First-principles data

| crystal | space group | functional | remark | result |
|---|---|---|---|---|
| Ag3AuF8 | C222, No. 21 | r2SCAN | has imaginary modes; without LO-TO splitting | maximum zone-center phonon frequency (no LO-TO splitting) 587 cm^-1 |
| CaAuIn2 | Cmcm, No. 63 | PBEsol + SOC | - | a-axis plasma energy 4.8 eV; plasma frequency along the b axis 3.9 eV; c-axis plasma frequency 4.2 eV |